According to DSH, MgCd7Te8 (P3m1) has a computed smallest direct gap of 2.129 eV.